compound & space group & system & theory & C_Q(¹¹⁵In) [MHz] & spin density integrated over the atom's Voronoi cell [electrons] \\
\hline
bixbyite In2O3 & Ia-3 & interstitial N, charge 0, spin 1/2, about C1 symmetry, nucleus: In with 6 O at 2.07 to 2.30 Å, 2.99 Å from the atom with the most spin & r2SCAN on HSE06 geometries & 176 & -0.001 \\